Relaxed structures from a DFT study of In on Al's site at the Al core of the 90° Shockley partial in AlAs (F-43m)

They can include metastable forms and reference structures, such as a clean host or a free molecule. Learned potentials proposed many of the starting structures, and made any amorphous part.

The defect in the dipole's cell (Al287As288In), relaxed in r2SCAN:
576
Lattice="19.6482 -19.728 0.0167 22.0094 19.728 -0.0284 0 0 16.0645" pbc="T T T"
Al 18.007 -12.732 0.008
As 10.989 -10.264 0.02
As 17.977 -10.269 0.006
Al 20.301 -9.45 0.004
As 20.34 -6.986 0.005
As 27.227 -7.001 0.002
Al 22.659 -6.159 0.002
Al 29.536 -6.218 0.023
Al 8.613 -6.132 0.019
As 8.522 -3.68 0.022
As 22.793 -3.695 0
As 29.602 -3.749 0.018
Al 3.811 -2.861 0.004
Al 18.214 -2.869 0.001
As 18.591 -0.427 -0.003
Al 1.088 0.417 0.015
As 35.472 2.833 0.008
As 21.2 2.877 -0.004
Al 23.528 3.716 -0.006
Al 37.798 3.711 -0.016
Al 16.693 3.758 0.001
As 30.652 6.119 0.038
As 16.757 6.2 0.008
As 23.637 6.174 -0.001
Al 19.052 7.003 0.002
Al 25.966 6.99 0.005
Al 32.989 6.976 0.003
As 12.153 9.421 -0.01
As 19.066 9.454 0.007
As 25.999 9.453 0
Al 14.455 10.214 0.029
Al 21.366 10.283 -0.003
Al 28.327 10.28 0.012
As 21.32 12.743 -0.008
As 28.298 12.744 -0.007
Al 16.717 13.481 -0.002
Al 23.628 13.568 -0.012
As 23.508 16.027 -0.025
Al 18.88 16.829 -0.024
As 3.419 -0.416 0.072
Al 7.921 0.402 0.053
Al 30.636 3.637 0.099
As 14.427 12.662 0.074
Al 31.917 -3.021 0.23
Al 13.984 0.617 0.258
As 32.473 -0.612 0.743
Al 11.663 0.606 1.382
As 34.774 -0.617 1.749
As 12.263 -3.578 1.863
As 28.851 -0.474 1.942
Al 24.376 0.43 1.935
As 10.973 2.932 1.927
As 16.973 -16.842 2.011
Al 19.289 -16.013 2.015
As 19.171 -13.556 2.014
As 26.063 -13.525 1.988
Al 14.479 -12.758 2.018
Al 21.484 -12.737 2.012
As 14.476 -10.277 2.013
As 21.45 -10.277 2.01
As 28.335 -10.278 1.997
Al 30.65 -9.527 2.01
Al 9.83 -9.4 2.034
Al 16.813 -9.446 2.015
Al 23.755 -9.445 2.012
As 30.64 -7.092 2.016
As 16.856 -6.977 2.02
As 23.787 -6.988 2.009
As 9.844 -6.91 2.024
Al 19.194 -6.159 2.014
Al 26.096 -6.185 2.007
Al 12.194 -6.062 1.954
As 5.029 -3.667 2.021
As 19.333 -3.696 2.019
As 26.196 -3.722 2.001
Al 35.146 -3.05 2.017
Al 21.671 -2.858 2.004
Al 28.501 -2.934 2.017
Al 14.706 -2.816 1.987
As 22.028 -0.408 1.987
Al 4.642 0.421 2.049
Al 17.552 0.409 2.034
Al 39.311 0.434 1.968
As 4.227 2.869 1.995
As 17.773 2.87 2.009
As 24.698 2.88 1.992
Al 34.197 3.59 2.019
Al 20.073 3.706 2.009
Al 27.062 3.684 2.002
Al 6.491 3.754 1.956
Al 13.238 3.796 1.974
As 34.149 6.085 2.001
As 13.296 6.231 2.006
As 20.18 6.165 2.01
As 27.143 6.152 2.009
Al 8.712 7.009 1.958
Al 15.604 6.986 2.016
Al 22.488 7.001 2.009
Al 29.487 6.965 2.05
As 15.611 9.43 2.033
As 29.515 9.449 2.02
As 22.522 9.463 2.007
Al 17.906 10.251 2.015
Al 24.839 10.292 2.007
As 17.864 12.706 2.016
As 24.809 12.756 1.999
Al 20.153 13.547 2.001
Al 27.131 13.597 2.002
As 20.032 16.006 1.986
Al 22.32 16.849 1.981
As 21.975 19.303 1.984
Al 32.93 -6.311 2.124
Al 7.357 -2.79 2.057
As 15.278 -0.422 2.068
As 7.026 -0.342 2.191
As 31.765 2.784 2.154
As 32.887 -3.873 2.266
Al 31.08 0.414 2.478
As 11.802 -0.391 3.69
Al 11.203 -2.762 3.93
As 38.104 -0.425 3.916
Al 27.704 0.418 3.898
Al 35.731 0.418 3.886
As 20.44 -16.851 4.02
Al 22.744 -16.025 4.023
As 15.676 -13.564 4.021
As 22.628 -13.568 4.019
Al 18.004 -12.738 4.02
Al 24.927 -12.744 4.012
As 10.993 -10.276 4.034
As 17.979 -10.276 4.019
As 24.882 -10.29 4.014
Al 20.301 -9.455 4.017
Al 27.186 -9.497 4.009
Al 13.318 -9.4 4.014
As 27.183 -7.056 4.015
As 20.343 -6.993 4.016
As 13.339 -6.911 3.994
Al 29.498 -6.343 4.024
Al 22.657 -6.159 4.014
Al 15.699 -6.122 4.027
Al 8.685 -6.008 4.032
As 29.489 -3.921 4.008
As 36.278 -3.775 4.047
As 15.805 -3.655 4.037
As 22.787 -3.7 4.01
As 8.715 -3.493 4.035
Al 3.79 -2.871 4.02
Al 18.188 -2.851 4.024
Al 25.104 -2.877 4.005
As 3.435 -0.42 4.009
As 25.405 -0.421 3.976
Al 1.116 0.423 3.993
Al 14.099 0.39 4.044
Al 20.924 0.423 4.028
As 28.215 2.841 4.032
As 14.328 2.863 3.966
As 21.214 2.877 4.013
As 35.449 2.861 4.007
As 7.565 3.016 3.992
Al 16.625 3.686 4.008
Al 23.541 3.713 4.004
Al 37.793 3.703 3.985
Al 9.866 3.785 3.954
As 16.723 6.146 4.021
As 9.857 6.231 3.961
As 23.651 6.177 4.011
Al 12.154 7.013 4.009
Al 19.025 6.972 4.016
Al 25.979 7.004 4.013
Al 32.992 6.962 4.017
As 19.053 9.429 4.018
As 12.147 9.451 4.018
As 26.023 9.476 4.011
Al 14.461 10.204 4.048
Al 21.353 10.269 4.014
Al 28.354 10.323 4.02
As 21.313 12.729 4.008
As 28.36 12.809 4.005
Al 16.717 13.495 4.032
Al 23.619 13.559 4.004
As 23.494 16.017 3.99
Al 18.875 16.85 3.984
As 18.585 -0.41 4.082
Al 30.622 3.63 4.15
As 30.649 6.111 4.081
As 14.444 12.641 4.091
Al 31.7 -3.046 4.269
Al 8.051 0.617 4.269
As 31.188 -0.626 4.802
Al 10.369 0.604 5.391
As 28.877 -0.619 5.779
As 34.802 -0.482 5.927
Al 39.291 0.421 5.932
As 10.982 2.938 5.939
As 16.954 -16.851 6.022
Al 19.277 -16.024 6.026
As 19.163 -13.564 6.03
As 26.06 -13.523 6.035
Al 14.513 -12.72 6.03
Al 21.478 -12.745 6.028
As 21.441 -10.284 6.027
As 28.336 -10.278 6.018
As 14.492 -10.25 6.019
Al 23.747 -9.455 6.018
Al 30.645 -9.507 6.044
Al 9.831 -9.404 6.04
Al 16.827 -9.438 6.026
As 16.869 -6.977 6.021
As 23.771 -7.001 6.023
As 9.843 -6.914 6.034
Al 19.204 -6.16 6.024
Al 26.082 -6.215 6.024
Al 12.19 -6.061 6.022
As 26.156 -3.762 6.022
As 5.003 -3.702 6.02
As 19.342 -3.702 6.02
As 12.25 -3.573 6.024
Al 28.464 -3.04 6.005
Al 21.679 -2.864 6.021
Al 35.121 -2.947 6.037
Al 7.319 -2.811 6.021
As 22.045 -0.417 6.026
Al 24.36 0.442 6.003
As 4.216 2.875 6.021
As 17.748 2.866 6.021
As 24.683 2.89 6.019
Al 13.269 3.725 5.982
Al 20.062 3.695 6.016
Al 27.034 3.707 6.018
Al 6.489 3.755 6.026
As 13.29 6.178 6.003
As 20.173 6.157 6.022
As 27.134 6.17 6.028
As 34.196 6.163 6.025
Al 8.714 7.004 5.981
Al 15.593 6.969 6.031
Al 22.485 6.99 6.018
As 22.517 9.452 6.02
As 29.511 9.465 6.034
Al 17.905 10.235 6.028
Al 24.834 10.278 6.018
As 17.873 12.687 6.028
As 24.798 12.739 6.01
Al 20.154 13.551 6.014
Al 27.118 13.571 6.008
As 20.032 16.015 5.995
Al 22.321 16.856 5.995
As 21.991 19.314 5.965
As 30.638 -7.067 6.053
Al 32.939 -6.303 6.11
Al 14.665 -2.793 6.064
As 6.741 -0.414 6.074
Al 4.468 0.413 6.055
Al 17.383 0.418 6.074
Al 34.274 3.7 6.051
Al 29.475 6.987 6.064
As 15.607 9.417 6.052
As 32.905 -3.861 6.197
As 14.998 -0.348 6.191
As 31.943 2.835 6.173
Al 32.591 0.456 6.489
As 10.221 -0.402 7.692
Al 10.835 -2.784 7.936
Al 27.943 0.422 7.915
Al 35.959 0.399 7.887
As 20.428 -16.854 8.037
Al 22.73 -16.023 8.04
As 15.679 -13.556 8.041
As 22.629 -13.561 8.035
Al 18.007 -12.732 8.041
Al 24.917 -12.691 8.023
As 17.978 -10.269 8.039
As 24.893 -10.243 8.027
Al 27.206 -9.456 8.025
Al 13.325 -9.424 8.032
Al 20.301 -9.45 8.037
As 13.367 -6.952 8.009
As 20.34 -6.987 8.038
As 27.227 -7.001 8.034
Al 22.659 -6.159 8.034
Al 8.611 -6.131 8.043
Al 15.718 -6.147 8.032
As 36.273 -3.798 8.024
As 8.518 -3.678 8.037
As 15.854 -3.691 8.028
As 22.793 -3.695 8.032
Al 3.806 -2.867 8.037
Al 18.214 -2.869 8.033
Al 25.115 -2.864 8.024
As 18.594 -0.427 8.024
As 25.563 -0.417 7.953
As 38.26 -0.434 7.973
Al 1.084 0.416 8.036
Al 7.918 0.396 8.034
Al 20.908 0.425 8.013
As 35.472 2.833 8.041
As 7.627 2.875 8.004
As 21.201 2.877 8.027
As 28.245 2.862 8.004
As 14.406 3.015 8.018
Al 23.528 3.716 8.025
Al 37.798 3.71 8.016
Al 9.882 3.763 7.953
Al 16.69 3.756 8.032
As 9.852 6.208 7.984
As 16.755 6.198 8.039
As 23.637 6.174 8.031
Al 12.159 6.979 8.012
Al 19.051 7.002 8.033
Al 25.966 6.99 8.037
Al 32.989 6.976 8.036
As 12.153 9.419 8.022
As 19.065 9.453 8.038
As 25.999 9.453 8.032
Al 21.365 10.282 8.028
Al 28.326 10.28 8.042
As 21.319 12.741 8.023
As 28.297 12.743 8.024
Al 16.716 13.48 8.029
Al 23.626 13.566 8.019
As 23.504 16.024 8.005
Al 18.879 16.829 8.008
As 10.989 -10.264 8.054
Al 29.536 -6.218 8.054
As 29.602 -3.749 8.05
As 3.413 -0.421 8.086
Al 30.636 3.637 8.131
As 30.652 6.119 8.07
Al 14.454 10.213 8.061
As 14.426 12.661 8.106
Al 31.918 -3.021 8.263
Al 13.981 0.616 8.289
As 32.473 -0.612 8.776
Al 11.655 0.61 9.404
As 34.775 -0.617 9.782
As 12.258 -3.573 9.891
As 16.975 -16.842 10.043
Al 19.29 -16.015 10.048
As 19.173 -13.557 10.046
As 26.058 -13.511 10.011
Al 21.486 -12.737 10.044
As 14.476 -10.276 10.045
As 21.451 -10.277 10.042
As 28.335 -10.275 10.028
Al 30.65 -9.525 10.041
Al 16.814 -9.446 10.048
Al 23.757 -9.447 10.042
As 30.64 -7.09 10.047
As 23.787 -6.99 10.041
Al 19.195 -6.159 10.047
Al 26.097 -6.186 10.039
Al 12.191 -6.058 9.985
As 26.196 -3.722 10.033
Al 35.147 -3.049 10.05
Al 21.672 -2.858 10.036
Al 28.501 -2.933 10.049
Al 14.705 -2.816 10.018
As 28.851 -0.473 9.975
As 22.028 -0.408 10.019
Al 24.376 0.43 9.967
Al 39.317 0.433 10
As 4.224 2.871 10.025
As 10.97 2.935 9.958
As 17.774 2.871 10.039
As 24.698 2.879 10.024
Al 20.074 3.706 10.04
Al 27.062 3.684 10.034
Al 6.484 3.771 9.978
Al 13.237 3.794 10.005
As 34.149 6.086 10.034
As 13.297 6.231 10.038
As 20.18 6.164 10.042
As 27.143 6.152 10.041
Al 8.711 7.012 9.989
Al 15.605 6.986 10.047
Al 22.487 6.999 10.04
As 22.519 9.46 10.039
Al 17.906 10.252 10.047
Al 24.835 10.286 10.039
As 17.864 12.706 10.048
As 24.802 12.748 10.031
Al 20.153 13.547 10.033
Al 27.123 13.582 10.035
As 20.032 16.006 10.017
Al 22.32 16.849 10.013
As 21.984 19.304 10.015
Al 14.479 -12.758 10.051
Al 9.828 -9.396 10.066
As 16.856 -6.977 10.053
As 9.84 -6.904 10.054
As 5.014 -3.687 10.053
As 19.333 -3.696 10.051
Al 7.34 -2.818 10.069
As 6.954 -0.391 10.112
As 15.291 -0.424 10.088
Al 4.61 0.421 10.067
Al 17.562 0.41 10.062
Al 34.197 3.59 10.052
Al 29.487 6.965 10.081
As 15.611 9.431 10.064
As 29.515 9.449 10.052
Al 32.931 -6.31 10.155
As 31.765 2.784 10.186
As 32.888 -3.872 10.298
Al 31.079 0.414 10.51
As 11.841 -0.401 11.72
As 38.11 -0.423 11.949
Al 27.704 0.418 11.93
Al 35.734 0.419 11.918
Al 24.928 -12.742 12.044
As 24.882 -10.289 12.047
Al 20.303 -9.455 12.05
Al 27.186 -9.496 12.041
Al 13.317 -9.398 12.045
As 27.183 -7.055 12.047
As 20.343 -6.994 12.049
As 13.337 -6.909 12.025
Al 22.658 -6.161 12.046
As 29.49 -3.921 12.04
As 22.787 -3.701 12.042
Al 25.104 -2.878 12.037
Al 11.198 -2.766 11.963
As 3.442 -0.424 12.049
As 25.404 -0.421 12.009
Al 1.122 0.42 12.03
As 14.331 2.864 11.998
As 21.214 2.876 12.045
As 35.45 2.861 12.04
As 7.556 3.1 12.017
Al 16.628 3.688 12.039
Al 23.541 3.712 12.036
Al 37.794 3.703 12.017
Al 9.863 3.808 11.976
As 9.867 6.25 11.994
As 23.65 6.175 12.043
Al 12.163 7.025 12.04
Al 19.026 6.972 12.048
Al 25.979 7.002 12.046
Al 32.991 6.965 12.049
As 12.152 9.461 12.049
As 26.022 9.473 12.044
Al 21.353 10.268 12.047
As 21.311 12.728 12.041
As 28.358 12.805 12.037
Al 23.617 13.556 12.036
As 23.491 16.015 12.023
Al 18.877 16.851 12.016
As 20.442 -16.853 12.053
Al 22.745 -16.026 12.056
As 15.677 -13.564 12.053
As 22.629 -13.569 12.052
Al 18.006 -12.739 12.052
As 10.992 -10.273 12.066
As 17.98 -10.277 12.051
Al 29.498 -6.342 12.056
Al 15.698 -6.121 12.058
Al 8.681 -6.002 12.063
As 36.28 -3.773 12.08
As 15.804 -3.654 12.069
As 8.701 -3.484 12.066
Al 3.788 -2.879 12.053
Al 18.188 -2.851 12.055
As 18.586 -0.409 12.113
Al 14.131 0.388 12.068
Al 20.926 0.423 12.06
As 28.215 2.842 12.065
As 16.724 6.147 12.053
As 30.648 6.112 12.113
As 19.052 9.429 12.051
Al 14.466 10.209 12.079
Al 28.354 10.32 12.052
As 14.447 12.645 12.123
Al 16.72 13.498 12.065
Al 30.622 3.631 12.182
Al 31.7 -3.046 12.301
In 8.189 0.546 12.269
As 31.188 -0.626 12.835
Al 10.529 0.602 13.501
As 28.876 -0.619 13.812
As 14.491 -10.25 14.05
Al 28.464 -3.04 14.037
As 34.803 -0.481 13.958
Al 24.359 0.442 14.036
Al 39.297 0.422 13.966
As 10.987 2.967 13.969
Al 13.282 3.736 14.015
Al 20.063 3.694 14.048
As 13.296 6.186 14.034
Al 8.713 7.007 14.014
As 24.792 12.732 14.043
Al 20.156 13.552 14.047
Al 27.112 13.559 14.039
As 20.033 16.016 14.028
Al 22.323 16.856 14.03
As 21.997 19.315 14.004
As 16.955 -16.851 14.055
Al 19.279 -16.025 14.06
As 19.164 -13.565 14.063
As 26.057 -13.512 14.075
Al 14.513 -12.719 14.061
Al 21.48 -12.746 14.061
As 21.442 -10.285 14.06
As 28.336 -10.274 14.051
Al 23.749 -9.458 14.053
Al 30.646 -9.504 14.077
Al 9.829 -9.4 14.072
Al 16.827 -9.438 14.058
As 30.639 -7.065 14.086
As 16.869 -6.976 14.053
As 23.772 -7.003 14.057
As 9.839 -6.909 14.067
Al 32.94 -6.302 14.143
Al 19.204 -6.16 14.056
Al 26.082 -6.215 14.057
Al 12.189 -6.063 14.055
As 26.156 -3.762 14.054
As 4.993 -3.72 14.052
As 19.342 -3.701 14.052
As 12.251 -3.575 14.056
Al 21.679 -2.864 14.053
Al 35.122 -2.946 14.069
Al 7.306 -2.834 14.077
Al 14.666 -2.793 14.096
As 22.044 -0.417 14.06
Al 4.47 0.41 14.1
Al 17.388 0.419 14.109
As 4.218 2.873 14.054
As 17.749 2.866 14.053
As 24.683 2.889 14.052
Al 27.034 3.707 14.051
Al 34.274 3.7 14.082
Al 6.485 3.768 14.06
As 20.173 6.156 14.055
As 27.134 6.17 14.06
As 34.196 6.164 14.056
Al 15.598 6.973 14.063
Al 22.484 6.988 14.05
Al 29.475 6.987 14.097
As 15.609 9.42 14.085
As 22.515 9.449 14.052
As 29.51 9.465 14.067
Al 17.908 10.238 14.06
Al 24.832 10.273 14.051
As 17.874 12.688 14.06
As 32.905 -3.86 14.229
As 6.707 -0.469 14.225
As 15.005 -0.348 14.226
As 31.943 2.836 14.205
Al 32.592 0.456 14.52
As 10.224 -0.413 15.75
Al 27.943 0.422 15.947
Al 35.958 0.399 15.918
As 13.368 -6.953 16.041
Al 10.842 -2.798 15.973
As 25.563 -0.417 15.985
As 38.259 -0.434 16.004
Al 20.906 0.425 16.047
As 7.629 2.878 16.035
As 28.245 2.862 16.037
Al 9.883 3.767 15.994
As 9.854 6.211 16.016
Al 12.161 6.981 16.044
As 20.43 -16.853 16.071
Al 22.733 -16.025 16.073
As 15.679 -13.555 16.073
As 22.63 -13.562 16.07
Al 24.918 -12.693 16.066
As 24.893 -10.244 16.066
Al 27.206 -9.456 16.058
Al 13.325 -9.426 16.063
Al 15.718 -6.147 16.064
As 36.273 -3.798 16.057
As 15.854 -3.691 16.06
Al 25.115 -2.864 16.056
As 14.409 3.016 16.051
